Calculated properties

We ran DFT-r2SCAN on AgPt4Eu [F-43m] and found that its states at Fermi level with spin-orbit coupling is 0.97 per eV per atom.

We ran DFT-r2SCAN on GaCuPdRh [F-43m] (remark: metallic, and in good metals electrons carry most of the heat) and found that its bulk over shear modulus is 2.60, its longitudinal sound speed is 5.28 km/s, its transverse sound speed is 2.66 km/s, its mean sound speed is 2.99 km/s, its Debye temperature is 375 K and its minimum lattice thermal conductivity is 1.1 W/(m K).